Relaxed structures from a DFT study of F on O's site next to P on Si's site in Si2N2O (Cmc21)

They can include metastable forms and reference structures, such as a clean host or a free molecule. Learned potentials proposed many of the starting structures, and made any amorphous part.

A periodic cell (FN64O31PSi63, charge -2), relaxed in DD-r2SCAN (31.1% exact exchange):
160
Lattice="-4.4162 -8.2106 -9.6588 4.4162 8.2106 -9.6588 13.2486 2.7369 0" pbc="T T T"
N 1.918 -0.684 -17.655
N 6.368 2.068 -17.653
N 11.324 2.063 -17.679
O 8.85 1.138 -17.166
O 13.258 3.885 -17.181
Si 1.56 0.819 -16.903
Si 7.29 0.827 -16.905
Si 10.416 0.829 -16.912
Si 11.69 3.572 -16.922
N 10.785 0.674 -15.264
N 11.312 3.422 -15.296
N 2.425 -2.06 -15.234
N 1.931 0.676 -15.233
N 6.936 0.693 -15.238
N 2.501 3.402 -15.23
N 6.331 3.428 -15.24
O 8.754 4.584 -15.123
O 8.848 -1.14 -14.674
O 4.446 1.574 -14.744
O -0.046 -1.115 -14.635
Si 7.263 4.702 -14.559
Si 1.52 -0.817 -14.469
Si 7.278 -0.817 -14.481
Si 10.421 -0.804 -14.479
Si 2.886 1.9 -14.492
Si 6.007 1.921 -14.491
Si 11.62 1.967 -14.457
Si 10.282 4.574 -14.501
N 6.961 4.819 -12.866
N 10.675 4.897 -12.877
N 2.467 -3.415 -12.823
N 6.34 -3.422 -12.835
N 1.946 -0.672 -12.818
N 6.827 -0.679 -12.843
N 10.847 -0.684 -12.828
N 2.58 2.052 -12.816
N 6.391 2.065 -12.829
N 11.11 2.086 -12.85
N 15.221 7.518 -12.819
P 9.855 3.352 -12.665
F 13.4 3.944 -12.422
O 0.021 -4.383 -12.296
O 4.399 -1.62 -12.318
O 8.823 0.873 -12.29
O 4.48 3.903 -12.299
O 8.82 6.74 -12.227
Si -1.545 -4.666 -12.062
Si 1.582 -4.668 -12.068
Si 2.841 -1.92 -12.068
Si 5.961 -1.926 -12.086
Si 1.63 0.835 -12.077
Si 7.254 0.788 -12.069
Si 2.917 3.566 -12.07
Si 6.055 3.577 -12.085
Si 7.283 6.323 -12.075
Si 10.418 0.788 -12.034
Si 10.389 6.31 -12.039
N -1.933 -4.807 -10.4
N 1.949 -4.796 -10.406
N 6.886 -4.797 -10.426
N 2.496 -2.05 -10.406
N 6.349 -2.061 -10.428
N 1.933 0.681 -10.412
N 6.877 0.666 -10.41
N 10.781 0.671 -10.377
N 2.502 3.417 -10.415
N 6.397 3.415 -10.414
N 6.869 6.138 -10.42
N 10.746 6.184 -10.374
N 11.34 8.898 -10.406
N 15.196 8.882 -10.42
N 11.458 3.463 -10.197
O 0.015 -6.611 -9.891
O 4.413 -3.874 -9.906
O 0.017 -1.246 -9.862
O 8.832 -1.153 -9.886
O 4.423 1.619 -9.889
O 4.413 7.088 -9.922
O 13.257 7.084 -9.881
O 8.859 4.404 -9.827
Si -1.551 -6.304 -9.654
Si 1.583 -6.299 -9.657
Si 5.977 -3.556 -9.67
Si 2.853 -3.549 -9.656
Si 1.539 -0.829 -9.659
Si 7.268 -0.831 -9.659
Si 2.854 1.915 -9.654
Si 5.994 1.921 -9.661
Si 11.711 1.972 -9.655
Si 10.475 4.615 -9.656
Si 5.977 7.38 -9.664
Si 11.682 7.38 -9.651
Si 14.819 7.384 -9.664
Si 16.1 10.129 -9.674
Si 10.4 -0.817 -9.646
Si 7.308 4.659 -9.648
N -1.913 -6.171 -7.987
N 2.467 -3.397 -8.001
N 6.356 -3.407 -8.024
N 6.885 -0.679 -8.006
N 10.748 -0.713 -7.973
N 1.938 -0.649 -8.005
N 2.475 2.068 -7.996
N 6.367 2.059 -7.996
N 6.893 4.804 -7.986
N 11.313 7.545 -7.983
N 15.204 7.537 -8.006
N 11.372 1.994 -7.929
N 10.726 4.817 -7.939
O -0.001 -4.346 -7.493
O 4.407 -1.573 -7.509
O 8.839 1.117 -7.48
O 4.425 3.862 -7.482
O 13.236 3.902 -7.442
O 8.813 6.664 -7.426
Si 2.846 -1.889 -7.25
Si 11.66 3.552 -7.277
Si -1.561 -4.664 -7.24
Si 1.564 -4.643 -7.249
Si 5.968 -1.92 -7.237
Si 1.543 0.837 -7.244
Si 7.277 0.807 -7.244
Si 10.408 0.805 -7.232
Si 2.857 3.564 -7.243
Si 5.991 3.556 -7.244
Si 7.256 6.303 -7.231
Si 10.382 6.307 -7.232
N 6.37 -2.082 -5.61
N 2.387 -2.021 -5.612
N 1.926 0.699 -5.577
N 6.907 0.658 -5.58
N 10.745 0.659 -5.556
N 2.49 3.418 -5.581
N 6.356 3.403 -5.579
N 11.28 3.417 -5.588
N 10.768 6.173 -5.568
O -0.037 -1.104 -5.064
O 4.423 1.598 -5.055
O 8.815 4.378 -5.069
O 8.841 -1.164 -5.037
Si 7.258 -0.874 -4.83
Si 1.521 -0.795 -4.832
Si 10.398 -0.843 -4.816
Si 2.857 1.918 -4.827
Si 5.996 1.894 -4.829
Si 11.648 1.925 -4.842
Si 7.248 4.658 -4.829
Si 10.389 4.663 -4.847
N 1.905 -0.677 -3.168
N 6.897 -0.677 -3.167
N 2.486 2.05 -3.161
N 6.382 2.054 -3.169
N 11.309 2.059 -3.169
O 8.85 1.116 -2.66
O 13.244 3.888 -2.644
Si 1.559 0.823 -2.412
Si 7.284 0.803 -2.418
Si 10.411 0.81 -2.421
Si 11.678 3.56 -2.426
N 1.945 0.673 -0.75

A periodic cell (FN64O31PSi63, charge +1, net moment 1 μB), relaxed in r2SCAN:
160
Lattice="-4.4423 -8.2515 -9.7119 4.4423 8.2515 -9.7119 13.327 2.7505 0" pbc="T T T"
N 1.933 -0.675 -17.744
N 6.384 2.069 -17.745
N 11.39 2.071 -17.746
O 8.889 1.168 -17.239
O 13.326 3.923 -17.241
Si 1.569 0.837 -16.99
Si 7.32 0.837 -16.987
Si 10.458 0.833 -16.993
Si 11.758 3.585 -17.009
N 2.476 -2.063 -15.316
N 1.927 0.69 -15.311
N 6.956 0.685 -15.313
N 10.829 0.691 -15.312
N 2.515 3.438 -15.324
N 6.379 3.435 -15.319
N 11.385 3.446 -15.325
O 8.888 -1.16 -14.802
O 4.449 1.578 -14.849
O 8.882 4.335 -14.826
O -0.024 -1.142 -14.7
Si 7.314 -0.83 -14.561
Si 10.462 -0.84 -14.584
Si 2.887 1.926 -14.578
Si 6.012 1.92 -14.572
Si 11.734 1.95 -14.563
Si 7.306 4.676 -14.572
Si 10.445 4.693 -14.628
Si 1.568 -0.819 -14.549
N 2.501 -3.438 -12.891
N 6.373 -3.445 -12.894
N 1.966 -0.678 -12.885
N 6.912 -0.696 -12.897
N 10.851 -0.714 -12.909
N 2.564 2.079 -12.895
N 6.368 2.067 -12.892
N 11.232 2.089 -12.879
N 6.968 4.813 -12.891
N 10.8 4.811 -12.904
N 15.273 7.57 -12.899
O 0.009 -4.351 -12.392
O 4.435 -1.604 -12.369
O 8.845 1.071 -12.399
F 13.459 3.927 -12.42
O 4.459 3.953 -12.385
O 8.879 6.668 -12.372
Si -1.55 -4.703 -12.137
Si 1.578 -4.682 -12.137
Si 2.869 -1.935 -12.13
Si 6.003 -1.939 -12.135
Si 10.392 0.716 -12.132
Si 1.667 0.834 -12.14
Si 7.261 0.806 -12.138
P 10.673 3.404 -12.077
Si 2.895 3.6 -12.139
Si 6.019 3.584 -12.137
Si 7.3 6.333 -12.137
Si 10.446 6.375 -12.117
N -1.931 -4.827 -10.465
N 1.938 -4.822 -10.461
N 6.939 -4.818 -10.463
N 2.475 -2.072 -10.462
N 6.384 -2.072 -10.463
N 1.958 0.694 -10.466
N 6.934 0.678 -10.46
N 10.818 0.662 -10.478
N 2.514 3.443 -10.466
N 6.386 3.432 -10.464
N 11.247 3.44 -10.529
N 6.922 6.19 -10.466
N 10.816 6.202 -10.453
N 11.398 8.936 -10.464
N 15.259 8.936 -10.464
O 0.004 -6.675 -9.959
O 4.435 -3.901 -9.966
O 8.887 -1.163 -9.967
O -0.02 -1.078 -10.005
O 4.447 1.596 -9.958
O 4.433 7.094 -9.958
O 13.331 7.08 -9.956
O 8.857 4.391 -9.936
Si -1.565 -6.34 -9.707
Si 1.573 -6.332 -9.707
Si 2.865 -3.58 -9.707
Si 6.006 -3.58 -9.712
Si 10.457 -0.852 -9.702
Si 1.564 -0.815 -9.719
Si 7.314 -0.833 -9.712
Si 2.882 1.935 -9.707
Si 6.014 1.924 -9.704
Si 11.737 1.918 -9.745
Si 7.275 4.689 -9.701
Si 10.409 4.734 -9.661
Si 6 7.431 -9.707
Si 11.77 7.435 -9.699
Si 14.901 7.425 -9.71
Si 16.191 10.174 -9.712
N 11.378 2.085 -8.073
N -1.936 -6.181 -8.034
N 2.508 -3.433 -8.032
N 6.371 -3.429 -8.033
N 1.923 -0.684 -8.043
N 6.954 -0.679 -8.036
N 10.831 -0.68 -8.039
N 2.5 2.069 -8.039
N 6.385 2.072 -8.032
N 6.927 4.828 -8.028
N 10.837 4.833 -8.026
N 11.389 7.576 -8.029
N 15.266 7.572 -8.032
O 0.006 -4.334 -7.542
O 4.438 -1.574 -7.532
O 8.89 1.166 -7.548
O 4.439 3.91 -7.539
O 13.325 3.916 -7.542
O 8.88 6.656 -7.523
Si -1.561 -4.669 -7.285
Si 1.573 -4.67 -7.283
Si 2.867 -1.917 -7.288
Si 6.008 -1.907 -7.295
Si 1.569 0.83 -7.287
Si 7.321 0.836 -7.285
Si 10.458 0.836 -7.295
Si 2.872 3.579 -7.287
Si 6.007 3.581 -7.277
Si 11.761 3.579 -7.281
Si 7.303 6.338 -7.276
Si 10.454 6.348 -7.266
N 2.505 -2.065 -5.611
N 6.383 -2.05 -5.611
N 1.939 0.682 -5.614
N 6.959 0.69 -5.609
N 10.828 0.687 -5.621
N 2.51 3.428 -5.613
N 6.375 3.435 -5.604
N 11.38 3.43 -5.615
N 10.827 6.183 -5.603
O -0.001 -1.158 -5.118
O 8.894 -1.164 -5.111
O 4.448 1.579 -5.11
O 8.877 4.355 -5.117
Si 1.567 -0.828 -4.86
Si 7.332 -0.817 -4.862
Si 10.466 -0.825 -4.862
Si 2.878 1.913 -4.86
Si 6.015 1.922 -4.855
Si 11.758 1.922 -4.857
Si 7.306 4.676 -4.855
Si 10.449 4.67 -4.856
N 1.93 -0.686 -3.184
N 6.959 -0.695 -3.182
N 2.513 2.051 -3.184
N 6.385 2.058 -3.18
N 11.394 2.065 -3.182
O 8.89 1.156 -2.69
O 13.325 3.917 -2.677
Si 1.565 0.825 -2.427
Si 7.326 0.831 -2.425
Si 10.461 0.828 -2.43
Si 11.756 3.577 -2.426
N 1.935 0.684 -0.752
